Simulation summary

Compound	System	Theory	Remark	Energy change on adsorption of the intact molecule (negative if bound) [eV]
amorphous SiO2 with 4.1 OH per nm²	trimethoxy(phenyl)silane adsorbed, 1.45 nm² cell	rev-vdW-DF2//r2SCAN+rVV10	not checked against measurements; one patch of a glass that a learned potential made; the slab has a lower form	-1.38